Calculated properties

| compound | space group | case | functional | remark | result |
|---|---|---|---|---|---|
| NbB₂ (niobium diboride) | P6/mmm | vacancy-mediated migration of ruthenium, substitutional on the Nb site, paired with V_Nb | r2SCAN | - | Bader charge of Ru (in the lowest state) 0.08 e; magnetic moment of Ru (in the lowest state) 0.0 μB; relaxation volume (in the lowest state) -4.1 Å³; shortest Ru-B distance (in the lowest state) 2.18 Å |
| adsorbate-free W(110) | - | Ru atom (bonded to 7 C, and to 3 W of the surface) of intact adsorbed (2,4-dimethylpentadienyl)(ethylcyclopentadienyl)ruthenium, surface coverage 0.88 nm⁻² | r2SCAN on r2SCAN+rVV10 geometries | partly dissociated, with a bond stretched by over 18% | Bader charge of Ru (ground state) 0.16 e; Bader charge of Ru (with the core hole, counting its charge) -0.13 e; adsorbate's gain of Bader electrons with the core hole (which overstates the charge transfer) 0.98 |
| pristine RuAl(110) | - | surface Ru atom (bonded to 6 Al and 4 Ru, and to O and C of the adsorbate; 0.1 Å above the adsorbate-free surface's top heavy atom; one of 2 alike) beside reacted Mo(CO)6 (split into C5MoO5 (on Al and Ru) and CO (on Al and Ru)), surface coverage 1.00 nm⁻² | r2SCAN on r2SCAN+rVV10 geometries | other products may be lower | Bader charge of Ru (ground state) -1.43 e; Bader charge of Ru (with the core hole, counting its charge) -1.32 e; range of the initial-state Ru 3d5/2 shifts over the like atoms (highest less lowest) 0.05 eV |
| single Ru atom inserted into an amorphous SiN:H network with 20 at.% H | - | q = 0, average of the lowest-energy sites of the cells | r2SCAN | the glass is a bond-switching model | Bader charge of Ru -0.16 e; net spin moment 0 μB |
| interstitially incorporated Ru in amorphous TiO₂ | - | charge state 0, averaged over cells | r2SCAN | a learned potential made the glass; a saddle is unconfirmed | Bader charge of Ru (at the transition state of migration) 0.69 e; net spin moment (at the transition state of migration) 0 μB; distance from Ru to its nearest atom (at the transition state of migration) 1.99 Å; strain energy of the glass (at the transition state of migration) 1.97 eV |
| hydroxylated monoclinic HfO2(-111), with 2.3 terminal OH and 2.3 bridging OH per nm² | - | Ru atom (in C5H5Ru; bonded to 5 C, and to 3 O and Hf of the surface) of the adsorbed product of the step O-H* + RuCp2 → O-Ru(C5H5)* + CpH, coverage 0.76 per nm² | r2SCAN on r2SCAN+rVV10 geometries | the product may have lower forms | Bader charge of Ru (ground state) 0.74 e; Bader charge of Ru (with the core hole, counting its charge) 0.57 e; adsorbate's gain of Bader electrons with the core hole (which overstates the charge transfer) 0.48 |
| adsorbate-free Ru(0001) | - | surface Ru atom (bonded to 9 Ru, and to 2 C and Ru of the adsorbate; 0.1 Å above the adsorbate-free surface's top heavy atom) beside intact adsorbed (benzene)(1,3-cyclohexadiene)ruthenium, surface coverage 0.99 nm⁻² | r2SCAN on r2SCAN+rVV10 geometries | partly dissociated, with a bond stretched by over 18%; at best metastable, as a reacted form is lower | Bader charge of Ru (ground state) 0.07 e; Bader charge of Ru (with the core hole, counting its charge) -0.22 e |
| Cu (copper) | Fm3̄m | substitutional Ru solute on the Cu site at a coherent (111) twin boundary | r2SCAN | - | Bader charge of Ru (on the site nearest the fault plane) -0.24 e; distance from Ru to its nearest atom (on the site nearest the fault plane) 2.554 Å; Bader charge of Ru (far from the fault) -0.24 e; distance from Ru to its nearest atom (far from the fault) 2.556 Å; relaxation volume (far from the fault) 3.0 Å³ |
| interstitially incorporated Ru in amorphous W₂N | - | largest-void insertion with ionic relaxation, mean of the per-site values | r2SCAN | a learned potential made the glass | Bader charge of Ru (at the easiest hop's saddle) -0.06 e; Bader volume of Ru (at the easiest hop's saddle) 16.1 Å³; magnetic moment of Ru (at the easiest hop's saddle) 0.0 μB; distance from Ru to its nearest atom (at the easiest hop's saddle) 2.09 Å |
| Ti₃SiC₂ (titanium silicocarbide) | P6₃/mmc | ruthenium interstitial migration | r2SCAN | - | Bader charge of Ru (at the transition state) -1.70 e; magnetic moment of Ru (at the transition state) 0.0 μB; relaxation volume (at the transition state) 15.0 Å³; shortest Ru-Si distance (at the transition state) 2.27 Å; shortest Ru-Ti distance (at the transition state) 2.59 Å |
| Ta₂N (tantalum heminitride) | P3̄1m | interstitial ruthenium atom | r2SCAN | - | Bader charge of Ru -1.21 e; magnetic moment of Ru 0.0 μB; relaxation volume 16.6 Å³; shortest Ru-Ta distance 2.39 Å; shortest Ru-N distance 2.57 Å |
| TaN (tantalum mononitride) | P6̄m2 | vacancy-mediated migration of ruthenium, substitutional on the Ta site, paired with V_Ta | r2SCAN | - | Bader charge of Ru (at the transition state) 0.34 e; magnetic moment of Ru (at the transition state) 0.0 μB; relaxation volume (at the transition state) -1.2 Å³; shortest Ru-N distance (at the transition state) 2.17 Å; shortest Ru-Ta distance (at the transition state) 2.66 Å |